[Meep, on r2SCAN] CaFe2Si2 (I4/mmm), gap: HSE06, wavelength: 193, period: 100, width: 30, height: 150: wire-grid polarizer extinction ratio at 193 nm = 24.0 dB, optical transmission through the wire-grid polarizer (WGP) at 193 nm = 28 %
[DFT (r2SCAN)] sodium triniobate (P21/c, No. 14): r²SCAN fraction of the positive part of CTE(300 K) compensated by modes with γ_i < 0 = 1 %, orientationally averaged coefficient of linear thermal expansion α_L at 300 K from fully quasiharmonic r²SCAN calculations = 8.0 ×10⁻⁶ K⁻¹, r2SCAN-calculated strength of the thermoelastic relaxation at 300 K = 6.29 parts per thousand
[DFT (r2SCAN)] IrCs2OCl5 (Cmcm, No. 63): crystallographic density D_x = 4.17 g/cm^3, ΔE vs. competing phases = 33 meV/atom, cohesive energy (E_coh) = 3.40 eV atom⁻¹
[hybrid DFT (HSE06)] BeCu2GeTe4 (I-42m, No. 121), temperature: 300 (remark: k-mesh untested): BTE-calculated κ_latt in the direction of easiest heat flow at 300 K (DFT-HSE06) = 13.22 W/m-K, directionally averaged lattice thermal conductivity κ_L of the isotopically pure crystal at 300 K from the HSE06 phonon BTE = 12.36 W/m-K, a-axis lattice thermal conductivity at 300 K (BTE, HSE06) = 13.22 W/m-K, BTE-calculated LTC along the b axis at 300 K using HSE06 = 13.22 W/m-K, c-axis lattice thermal conductivity at 300 K from the Boltzmann transport equation with HSE06 = 9.64 W/m-K
[DFT (r2SCAN)] HoWC2 (holmium tungsten carbide) (Pnma, No. 62): shear modulus = 127 GPa, Young modulus = 320 GPa
[r2SCAN+rVV10] GaAlSb2 (R3m): crystallographic density D_x = 4.89 g/cm^3, ΔE vs. competing phases = 3 meV/atom, cohesive energy (E_coh) = 3.30 eV atom⁻¹
[HSEsol] CdAg2SiTe3S (Cm, No. 8): atomic volume = 27.9 Å^3/atom
[r2SCAN+rVV10] AgCu2SbS4 (I-4), temperature: 300: r2SCAN BTE 4ph share of heat-carrying phonon scattering at T = 300 K = 28.9 %, phonon mean free path at which the normalized cumulative κ_L reaches 0.5 (BTE with r2SCAN, T = 300 K) = 39.8 nm
[hybrid DFT (HSE06)] manganese aluminate spinel: maximum local magnetic moment = 4.01 μB, volume magnetization μ_0M = 0.00 T, lowest energy among non-FM spin configurations, referenced to FM = -29 meV per magnetic atom [expt.: ordered moment = 3.58 μB (spinel, for Mn, 4.2 K, tetrahedral site, inversion 0.042, not corrected for inversion, neutron diffraction)]
[DFT (r2SCAN)] strontium metaphosphate (P21/c, No. 14): r2SCAN-BTE κ_l ∥ a at 300 K = 2.72 W/m-K, lattice thermal conductivity along the b axis at 300 K (BTE, r2SCAN) = 1.27 W/m-K, c-axis lattice thermal conductivity at 300 K from the Boltzmann transport equation with r2SCAN = 1.47 W/m-K, phonon mean free path at which the normalized cumulative κ_L reaches 0.5 (BTE with r2SCAN, T = 300 K) = 6.7 nm, average lattice thermal conductivity κ_L at 300 K without isotope scattering (Boltzmann transport equation, r2SCAN) = 1.82 W/m-K, r2SCAN BTE 4ph share of heat-carrying phonon scattering at T = 300 K = 15.4 %
[r2SCAN+rVV10] CsCuZrS3 (cesium copper zirconium sulfide) (Cmcm, No. 63): ΔH_f = -1.53 eV atom⁻¹
[HSE06 with spin-orbit coupling where it matters, at 300 K] CuAu-I ordered InGaAs2 (P-4m2): HSE06 electron DOS mass = 0.04 m0
[DFT (r2SCAN)] LiScGeO4 (Pnma), (301) surface: E_surf = 1.23 J/m2
[r2SCAN+U] Na2Ni3O5 (sodium nickel oxide) (P-1, No. 2) (remark: without scattering by spins): r2SCAN+U phonon thermal conductivity in the a direction at 300 K from Boltzmann transport theory = 11.15 W/m-K, lattice contribution to the thermal conductivity along b at 300 K (Peierls–Boltzmann equation, r2SCAN with a Hubbard U correction) = 8.75 W/m-K, phonon thermal conductivity in the c direction at 300 K from the BTE with r2SCAN+U force constants = 7.43 W/m-K, maximum directional κ_L at 300 K from the r2SCAN+U phonon Boltzmann transport equation = 11.77 W/m-K, directionally averaged isotopically pure lattice thermal conductivity κ_lat at 300 K from the Boltzmann transport equation with r²SCAN+U = 9.51 W/m-K
[phonons at Γ and the response to a field (r2SCAN+rVV10)] La3GaTe6 (Cmc21): relative permittivity ε_r (static, AMSET input) = 14.3, effective polar-optical-phonon (POP) energy = 20 meV
[AMSET without the carriers' screening of phonons (r2SCAN's bands fitted to HSE06's, with spin-orbit coupling)] ZnBeO2 (I-42d): hole mobility at 900 K (AMSET) = 1 cm² V⁻¹ s⁻¹, peak thermoelectric power factor (PF) for holes calculated with AMSET at 900 K = 6.0 μW/(cm K²), Seebeck coefficient calculated with AMSET at 900 K and a hole concentration of 10¹⁹ cm⁻³ = 636 uV/K, maximum p-type thermoelectric figure of merit at 900 K (assumed κ_L) = 0.48, second-best-axis μ_p at 900 K computed with AMSET = 1 cm² V⁻¹ s⁻¹, Fröhlich scattering rate for holes in the pristine material at 900 K = 757.4 per ps